DFT results

According to DD-r²SCAN, B in an interstitial position (B_{i}) in monoclinic hafnium dioxide (total magnetization (μB): 1 for q = 0, 0 for q = -1) (remark: one charge is never the lowest (negative U); the host also self-traps holes; such values missed their lab check) has a vertical emission energy for recombination of a valence band hole with the defect in charge state -1 of 3.71 eV and a vertical hole photoionization energy of the defect in charge state 0 of 6.54 eV.
At the r2SCAN meta-GGA level, Ir in an interstitial position (Ir_{i}) in Si (silicon) (total magnetization (μB): 1 for q = 0, 0 for q = -1) (remark: such energies were too low in their lab check) shows a vertical transition energy for radiative electron capture, initial charge state 0 of 0.21 eV, an optical ionization energy (vertical) for electron detrapping from charge -1 of 0.50 eV, a vertical emission energy for recombination of a valence band hole with the defect in charge state -1 of 0.27 eV and a vertical hole photoionization energy of the defect in charge state 0 of 0.56 eV.
At the DD-r²SCAN level, a Se-for-C substitution (Se_{C}) in 4H-silicon carbide (P6_3mc) (h configuration on the C sublattice, M(q = +1) = 1 μ_B, M(q = 0) = 0 μ_B) (remark: such values missed their lab check) shows a vertical transition energy for radiative electron capture, initial charge state +1 of 0.18 eV, an optical ionization energy (vertical) for electron detrapping from charge 0 of 1.16 eV, a vertical emission energy for recombination of a valence band hole with the defect in charge state 0 of 2.34 eV and a vertical hole photoionization energy of the defect in charge state +1 of 3.32 eV.
At the HISS level, Ni in an interstitial position (Ni_{i}) in GaN (gallium(III) nitride) (total magnetization (μB): 1 for q = +1, 0 for q = 0) (remark: such values missed their lab check) shows a vertical transition energy for radiative electron capture, initial charge state +1 of 0.28 eV, an optical ionization energy (vertical) for electron detrapping from charge 0 of 2.13 eV, a vertical emission energy for recombination of a valence band hole with the defect in charge state 0 of 1.92 eV and a vertical hole photoionization energy of the defect in charge state +1 of 3.78 eV.